## thallium chloride (TlCl) (No. 225), lead dopant on a thallium site (PbTl), 1 in every 16 substituted
DFT (r2SCAN) results
ΔE_sub: 1.5 eV

## RhLiRb2H6 (No. 164), neutral rhodium vacancy (VRh), 60-atom cell, μi = μi(pure element)
hybrid DFT (HSE06) results
remark: doubtful: it includes the strain energy of another functional's geometry
defect formation energy: 10.6 eV

## ZnSc3S (No. 63)
DFT (r2SCAN) results
volume per atom: 20 A^3/atom

## Hf6InPb (P-6m2)
SevenNet-0 (machine-learned potential) results
ΔHf: -0.1 eV/atom

## Pt3Ni4 (R3m)
PET-OMat-S (machine-learned potential) results
K0: 215 GPa

## W2O3Br4 (C2/m)
hybrid DFT (HSE06) results
theoretical electronic band gap: 0.0 eV

## CoMo4Ta5 (No. 123)
hybrid DFT (HSE06) results
remark: doubtful: it includes the strain energy of another functional's geometry
ΔHf: -0.1 eV/atom

## AuYSi, (001) thin film, ca. 12 Å thick, in the ordered crystal's own setting, outermost Y sites occupied by Gd
DFT-PBEsol results
average nearest-neighbor distance: 2.690 Å
thickness between the outermost atoms: 10.55 Å
separation between a replacement atom and the closest atom in the rest of the thin film: 2.946 Å

## RuLaBa2O6 (No. 148), chlorine dopant on an oxygen site (ClO), 1 in every 18 substituted
PBEsol+DMFT results
remark: not the ground state
largest long-lived d-shell local moment in the paramagnetic state: 2.476 μ_B
largest instantaneous d-electron local moment: 2.770 μ_B

## silver iodide (AgI) (No. 186), neutral iodine vacancy (VI) (site 1 of 2), I-rich limit, 32-atom supercell
PET-OMat-S+D3(BJ) (machine-learned potential) results
defect formation energy: 2.8 eV

## PtSSe (No. 166), ultrathin sheet, layer count 1
optB88-vdW results
cleavage energy: 0.5 J/m²

## SnGe2Si5 (No. 25), carbon dopant on a germanium site (CGe) (site 2 of 2), 1 in every 8 substituted
DD-r2SCANH results
theoretical width of the largest electronic gap close to EF: 0.490 eV
theoretical energy gap between occupied and unoccupied states: 0.490 eV

## ZnMgSe2(110) slab (No. 33), t_film = 10.7 Å
DFT (r2SCAN) results
valence band maximum below the vacuum level: 5.9 eV

## Sn4Au4Cu3In (No. 12)
GAM results
theoretical electronic band gap: 0.0 eV

## Pb2SiGeO6 (Fm-3m)
vdW-DF3-opt2 results
remark: doubtful: the gap is so narrow that the bands may be inverted
directional harmonic mean hole mass ⟨1/mh*⟩⁻¹: 0.491 m0

## Hf2TiS4Se2 (C2/m), sheet, 1 layer
optPBE-vdW results
E_vac − E_CBM: 5.6 eV

## PtNi3Co2Cr2 (No. 69)
hybrid DFT (HSE06) results
remark: doubtful: the cell isn't fully relaxed
theoretical electronic band gap: 0.0 eV

## Cd2OSe(110) slab (No. 36), t_film = 10.8 Å
r2SCAN+D3(BJ)-ATM results
remark: doubtful: it includes the strain energy of another functional's geometry
surface formation energy: 0.6 J/m²

## AlInAs2(11-20) slab (No. 156), t_film = 16.6 Å
HLE16 results
theoretical Eg^dir: 1.363 eV

## Sn8InCu4Au3 (No. 156), neutral copper vacancy (VCu) (site 2 of 4), 48 atoms per supercell
r2SCAN+D3(BJ)-ATM results
D(E) averaged from about 0.4 eV below to about 0.4 eV above EF: 0.397 states/eV per atom

## hafnium monosulfide (HfS) (No. 109), (110)-oriented surface, t_film = 11.9 Å
BEEF-vdW results
work function φ: 3.2 eV

## Ba2Au5Ga (I4mm), (100) surface, 16.3 Å film
DFT (r2SCAN) results
work function φ: 3.8 eV

## Sn3GeSi10 (No. 160), neutral silicon vacancy (VSi) (site 7 of 10), 42 atoms per supercell
DFT (r2SCAN) results
remark: doubtful: a label or description may not fit the structure that was computed
average nearest-neighbor outward relaxation at the defect site: -0.575 Å

## AlCu3S4 (No. 121), neutral antisite aluminum on the copper sublattice (AlCu) (site 1 of 2), 40 atoms per supercell
DFT-PBEsol results
D(E) averaged from about 0.4 eV below to about 0.4 eV above EF: 0.550 states/eV per atom

## Ga2AuIrLa (No. 129)
OFR2 results
remark: doubtful: it includes the strain energy of another functional's geometry
ΔHf: -0.7 eV/atom

## Mo3W4(001) slab (No. 12), t_film = 10.4 Å
DFT (r2SCAN) results
surface formation energy: 4.0 J/m²

## xenotime-type scandium arsenate, neutral oxygen vacancy (VO), 36-atom cell, μi = μi(pure element)
WC results
remark: doubtful: it includes the strain energy of another functional's geometry
defect formation energy: 2.1 eV

## InBaP(110) slab (No. 129), t_film = 9.6 Å
GAM results
remark: doubtful: it includes the strain energy of another functional's geometry
surface formation energy: 0.3 J/m²

## CuZnBi (F-43m), (110) surface, 6.6 Å film
BEEF-vdW results
remark: doubtful: it includes the strain energy of another functional's geometry
surface formation energy: 0.4 J/m²

## AlCdSbSe (No. 160)
PBEsol+D3(BJ) results
theoretical width of the largest electronic gap close to EF: 0.364 eV
theoretical energy gap between occupied and unoccupied states: 0.364 eV

## Nb2Se, (100) film, about 14 Å thick, with Ta for the outermost Nb
MS-PBEl results
D(E) averaged from about 0.2 eV below to about 0.2 eV above EF: 0.475 states/eV per atom

## ZnFe5(010) slab (No. 65), t_film = 11.8 Å
DFT-PBEsol results
work function φ: 5.0 eV